First-principles data

Crystal  System  Theory  Remark  Harmonic wavenumber (intensity-weighted mean) [cm-1]  Harmonic wavenumber with D in place of H [cm-1]
α-cristobalite SiO2(101) with 4.9 single silanols per nm²  band of the antisymmetric deformation of CH3 bonded to O (4 modes per cell) at the reacting site after the step O-Hf(OMe)3* + H2O → O-Hf(OH)(OMe)2* + MeOH (earlier: Hf(OMe)4 monomer binds at O-H and loses OMe as MeOH), 1.6 nm² cell  r²SCAN+rVV10  such values missed their lab check in r2SCAN+rVV10; the product may have lower forms  1487  1072